First-principles data

SnCa<sub>4</sub>P (P4/mmm, No. 123)
functional: PET-OMat-S (machine-learned potential)
bulk modulus B: 36 GPa